Computed values

Formula, Space group, Case, Functional, Remark, Result
Zr6AlO, R-3, -, GGA-PBEsol, -, D(E) averaged from about 0.2 eV below to about 0.2 eV above E_F 0.926 states/eV per atom; G_VRH 40.74 GPa; Young's modulus (Voigt–Reuss–Hill average) 109.4 GPa; elastic constant C11 175.9 GPa; elastic constant C12 81.60 GPa; elastic constant C13 80.28 GPa
Ni2Pt, "Cmcm, No. 63", "(010) surface, 11.0 Å film", r²SCAN+rVV10, doubtful, spin polarization near E_F -76.93 %